gaseous InH2(OH2), name: aquadihydridoindium by binary-encounter-Bethe (BEB) theory on G0W0 levels//ωB97X-D3(BJ) (remark: not checked against measurements) -> electron energy at the peak of the ionization cross section 72 eV
gaseous SnMe2(tBu), name: (tert-butyl)dimethyltin by binary-encounter-Bethe (BEB) theory on G0W0 levels//ωB97X-D3(BJ) (remark: not checked against measurements) -> electron energy at the peak of the ionization cross section 66 eV
gaseous BMe2(StBu), name: (tert-butanethiolato)dimethylborane by binary-encounter-Bethe (BEB) theory on G0W0 levels//ωB97X-D3(BJ) (remark: not checked against measurements) -> electron energy at the peak of the ionization cross section 70 eV
gaseous TePh2, name: diphenyltellurium by binary-encounter-Bethe (BEB) theory on G0W0 levels//ωB97X-D3(BJ) (remark: not checked against measurements) -> electron energy at the peak of the ionization cross section 67 eV